With r2SCAN+rVV10, we obtain for a gain peak (mostly the O-H stretch of OH bonded to Si) in the infrared difference spectrum (after less before, reacting groups only, field normal to the surface, 20 cm-1 line width) of the step O-SiMe3* + Si2Cl6 → O-Si(SiCl3)Cl2* + SiMe3Cl (earlier: SiMe3(NMe2) binds at O-H and loses NMe2 as HNMe2; SiCl3 = trichlorosilyl) on α-cristobalite SiO2(101) surface with 4.9 single silanol groups per nm² (lateral cell size 1.6 nm²) (remark: such values missed their lab check in r2SCAN+rVV10; the product may have lower forms) a harmonic vibrational wavenumber ν̃ of 3836 cm^-1.